Within PET-OMAD-S (machine-learned potential), the (11-20) surface of wurtzite aluminum nitride (P6_3mc, hexagonal) (6.3 Å film) is found to have a surface formation energy of 2.34 J/m^2.
The (010) surface of Pb3SSeTe (Imm2, orthorhombic) (9.5 Å film) was studied in PET-OMat-S (machine-learned potential), where its surface formation energy equals 0.17 J/m^2.
The (11-20) surface of InBP2 (P3m1) (3.6 Å film) was studied in LDA (remark: doubtful: it includes the strain energy of another functional's geometry), where its surface formation energy equals 0.28 J/m^2.
The (10-10) surface of HfRhGa (P-62m) (18.8 Å film) was studied in PBE, where its surface formation energy equals 1.95 J/m^2.
The (11-20) surface of theta-tantalum nitride (P-6m2, hexagonal) (10.2 Å film) was studied in SevenNet-l3i5 (machine-learned potential), where its surface formation energy equals 2.52 J/m^2.
The (110) surface of B1 hafnium carbide (11.5 Å film) was studied in PBE, where its surface formation energy equals 3.60 J/m^2. When HfC (phase not stated) is measured, the mean surface energy is 1.825 J/m² (1773 K, multiphase equilibrium).
Within MACE-MPA-0 (machine-learned potential), the (11-20) surface of nickel gold aluminum antimonide (Ni2AuAlSb2) (R3m, rhombohedral) (6.2 Å film) is found to have a surface formation energy of 0.78 J/m^2.
The (100) surface of TaNbTe8 (P422) (19.4 Å film) was studied in PBEsol, where its surface formation energy equals 0.15 J/m^2.
Within PBEsol, the (111) surface of iron (Fm-3m, cubic) (7.9 Å film) (remark: doubtful) is found to have a surface formation energy of 3.18 J/m^2. In the lab, Fe (phase not stated) shows a mean surface energy of 2 J/m² (at elevated temperature).
The (001) surface of NaCl-type lithium fluoride (5.9 Å film) was studied in SevenNet-0+D3(BJ) (machine-learned potential), where its surface formation energy equals 0.59 J/m^2. In the lab, LiF (Fm-3m) shows a surface energy of 0.34 J/m² (single crystal, solid-vapour).
Within PBEsol, the (100) surface of B19 WIr (Pmma) (8.9 Å film) is found to have a surface formation energy of 3.02 J/m^2.
Within rigid-ion Morse (force field), the (110) surface of zirconium silicate (I4_1/amd, tetragonal) (7.0 Å film) is found to have a surface formation energy of 2.28 J/m^2.
Within PBE, the (11-20) surface of RhCo (R-3m) (6.5 Å film) (remark: doubtful: it includes the strain energy of another functional's geometry) is found to have a surface formation energy of 2.44 J/m^2.
Within PBE, the (100) surface of Pt-Ni-Al compound PtNiAl2 (Pmn2_1, orthorhombic) (4.1 Å film) is found to have a surface formation energy of 1.64 J/m^2.
The (11-20) surface of rhombohedral AlBiO3 (10.7 Å film) was studied in MACE-MPA-0 (machine-learned potential), where its surface formation energy equals 0.76 J/m^2.
Within MEAM (force field), the (110) surface of molybdenum (Im-3m, cubic) (6.6 Å film) is found to have a surface formation energy of 2.84 J/m^2. Measurements on Mo (Im-3m) find a mean surface energy of 1.96 J/m² (at melting point).
Within PBE, the (11-20) surface of LiNbO3-type zinc metastannate (R3c, rhombohedral) (10.7 Å film) is found to have a surface formation energy of 1.19 J/m^2.
The (001) surface of cerium dioxide (I4_1/amd, tetragonal) (5.9 Å film) was studied in PBEsol (remark: doubtful: it includes the strain energy of another functional's geometry), where its surface formation energy equals 0.84 J/m^2. Experimentally, CeO2 (Fm-3m) has a mean surface energy of 0.86 J/m² (surface enthalpy, hydrated surface, averaged over facets, calorimetry on nanoparticles).
Within PBE+D3(BJ), the (010) surface of indium gallium aluminum phosphide (InGaAlP3) (Imm2, orthorhombic) (9.9 Å film) (remark: doubtful: it includes the strain energy of another functional's geometry) is found to have a surface formation energy of 0.99 J/m^2.
Within PBE, the (001) surface of SnGe2O6 (C2/c) (5.3 Å film) (remark: doubtful: it includes the strain energy of another functional's geometry) is found to have a surface formation energy of 1.08 J/m^2.
Within LDA, the (100) surface of Ti2CSi (Imm2, orthorhombic) (5.9 Å film) (remark: doubtful: it includes the strain energy of another functional's geometry) is found to have a surface formation energy of 2.53 J/m^2.
The (10-10) surface of C14 FeBe2 (10.8 Å film) was studied in PET-OMat-S (machine-learned potential), where its surface formation energy equals 2.93 J/m^2.
The (110) surface of Ru-Ni-Al compound RuNiAl3 (I4mm, tetragonal) (6.5 Å film) was studied in PET-OMat-S (machine-learned potential), where its surface formation energy equals 1.61 J/m^2.
Within PBEsol, the (010) surface of HfTiO4 (Pc) (10.5 Å film) is found to have a surface formation energy of 0.78 J/m^2.
Within r²SCAN, the (010) surface of Zr2Ti2CrN5 (Immm) (4.4 Å film) (remark: doubtful: it includes the strain energy of another functional's geometry) is found to have a surface formation energy of 1.37 J/m^2.
The (11-20) surface of scandium aluminum nitride (ScAlN2) (P3m1, trigonal) (10.0 Å film) was studied in r²SCAN (remark: doubtful: it includes the strain energy of another functional's geometry), where its surface formation energy equals 1.50 J/m^2.
The (110) surface of CaF2-type Ga2Pt (10.5 Å film) was studied in PBE (remark: doubtful: it includes the strain energy of another functional's geometry), where its surface formation energy equals 0.92 J/m^2.
Within TPSS, the (100) surface of Ta2Nb3N5 (C2) (15.5 Å film) (remark: doubtful: it includes the strain energy of another functional's geometry) is found to have a surface formation energy of 3.33 J/m^2.
Within LDA, the (110) surface of cubic cadmium selenide (F-43m, cubic) (6.5 Å film) is found to have a surface formation energy of 0.50 J/m^2.
The (0001) surface of hcp sodium (9.3 Å film) was studied in RPBE (remark: doubtful: it includes the strain energy of another functional's geometry), where its surface formation energy equals 0.20 J/m^2. Measurements on Na (bcc, Im-3m) find a mean surface energy of 0.273 J/m² (polycrystal, ultrasonic measurement).
Within MACE-MPA-0 (machine-learned potential), the (110) surface of SnSiO4 (C222_1, orthorhombic) (15.3 Å film) is found to have a surface formation energy of 0.48 J/m^2.
Within r²SCAN, the (110) surface of indium titanium fluoride (InTiF4) (P-43m, cubic) (7.2 Å film) (remark: doubtful: it includes the strain energy of another functional's geometry) is found to have a surface formation energy of -0.04 J/m^2.